Al-doped 4H-SiC (10^20.25 cm⁻³) grown at 2200 °C with an anion share of 0.7 by VASP (PBEsol with hybrid band edges) -> base-10 logarithm of the hole concentration per cm³ 17.74, acceptor depth 0.354 eV, decimal logarithm of the compensation charge density in cm⁻³ 18.29, dopant supersaturation -0.0494 eV